Calculated properties

[ωB97M-V/C-PCM//B3LYP-D4] the aqueous cleavage of the Si-N bond of Si(NHSiH3)(NH2)2-NHSiH3 (a cluster model of silicon nitride) by HF with H3O⁺, 3 further explicit waters, etchant at 1 mol/L, its parts already together, associative path (remark: this method missed its lab check): G_rel of the reactant complex (RC) at 25 °C, with the infinitely separated reactants set to zero = -32.5 kJ mol⁻¹, free energy of the Si–F bond-forming transition state TS1 relative to the isolated reactants at 25 °C = -17.8 kJ mol⁻¹, Gibbs free energy of the first intermediate (adduct) relative to the separated reactants at 25 °C = -115.4 kJ mol⁻¹, Gibbs energy of the Si–O bond-forming transition state (TS2) at 25 °C measured from the reactants at infinite separation = -59.7 kJ mol⁻¹, relative Gibbs energy of the adduct INT2 (25 °C, separated reactants as zero) = -89.1 kJ mol⁻¹, G(INT3, adduct) − G(separated reactants) at 25 °C = -62.1 kJ mol⁻¹
[PBE0-D3(BJ)/SMD//B3LYP-D4] Si–F bond-breaking reaction in water between H₃PO₄ and the Si(SiH₃)₃–F cluster model of halogen-etched Si, microsolvated by 3 extra waters, 1 mol/L etchant, associative route (remark: this method missed its lab check): G_rel of the reactant complex (RC) at 25 °C, with the infinitely separated reactants set to zero = 24.6 kJ mol⁻¹, relative Gibbs energy of the intermediate adduct (25 °C, separated reactants taken as zero) = 51.7 kJ mol⁻¹, Gibbs free energy ΔG at 25 °C of the second transition state, in which the Si–F bond breaks and H is transferred, referenced to infinitely separated reactants = 65.6 kJ mol⁻¹, product-complex free energy at 25 °C, referenced to the free reactants = 12.6 kJ mol⁻¹
[r²SCAN-D4/SMD//B3LYP-D4] the aqueous cleavage of the Si-N bond of Si(OH)3-NH2 (a cluster model of silicon nitride) by HF with acetic acid, 3 further explicit waters, etchant at 1 mol/L, its parts already together, associative path (remark: this method missed its lab check): G_rel of the reactant complex (RC) at 25 °C, with the infinitely separated reactants set to zero = -21.0 kJ mol⁻¹, free energy of the Si–F bond-forming transition state TS1 relative to the isolated reactants at 25 °C = -6.8 kJ mol⁻¹, relative Gibbs energy of the intermediate adduct (25 °C, separated reactants taken as zero) = -49.9 kJ mol⁻¹, Gibbs free energy change ΔG on going from the separated reactants to the second TS (Si–N scission) at 25 °C = -37.0 kJ mol⁻¹, product-complex free energy at 25 °C, referenced to the free reactants = -88.6 kJ mol⁻¹
[LC-ωPBE-D3(BJ)/SMD//B3LYP-D4] acid hydrolysis of the Si-N bond in the silicon oxynitride cluster model Si(OSiH₃)₃-NHSiH₃ by aqueous H₃O⁺, microsolvated by 3 extra waters, 1 mol/L etchant, associative route (remark: this method missed its lab check): G_rel of the reactant complex (RC) at 25 °C, with the infinitely separated reactants set to zero = 36.3 kJ mol⁻¹, free energy of the Si–O bond-forming transition state TS1 relative to the isolated reactants at 25 °C = 54.5 kJ mol⁻¹, relative Gibbs energy of the intermediate adduct (25 °C, separated reactants taken as zero) = 35.4 kJ mol⁻¹, Gibbs free energy ΔG at 25 °C of the second transition state, in which the Si–N bond breaks and H is transferred, referenced to infinitely separated reactants = 51.1 kJ mol⁻¹, product-complex free energy at 25 °C, referenced to the free reactants = -21.7 kJ mol⁻¹